C10H11Br3N4NiO in P-1 by HSE06 → computed E$_{g}$ 3.7 eV
GeAsP in P1, no. 1 by HSE06 → computed E$_{g}$ 1.4 eV
MnCdTl$_{2}$Cl$_{6}$ in R$\bar{3}$, no. 148 by HSE06 → computed E$_{g}$ 3.8 eV
V$_{2}$CaF$_{12}$ in P$\bar{1}$, no. 2 by r²SCAN+rVV10 → computed E$_{g}$ 3.6 eV
Rb$_{2}$Te in P6$_{3}$/mmc, no. 194 by HSE06 → computed E$_{g}$ 2.3 eV; vs experiment: Rb2Te (phase not stated): band gap 3.3 eV
CsGeVI$_{6}$ in C2, no. 5 by HSE06 → computed E$_{g}$ 0.6 eV
Hf9Re4Si in P63/mmc by r²SCAN → computed E$_{g}$ 0.0 eV
HfNCl in R$\bar{3}$m, no. 166 by HSE06 → computed E$_{g}$ 3.2 eV; vs experiment: band gap 3.5 eV (β, indirect, approximate)
CrScK$_{2}$Se$_{4}$ in P2/m, no. 10 by HSE06 → computed E$_{g}$ 1.8 eV
MoTeSe in P$\bar{3}$m1, no. 164 by HSE06 → computed E$_{g}$ 0.9 eV
LiNpSn2Br8 in P2/m by HSE06 → computed E$_{g}$ 3.2 eV
GaBa$_{2}$Sb$_{2}$ in Ibam, no. 72 by HSE06 → computed E$_{g}$ 0.0 eV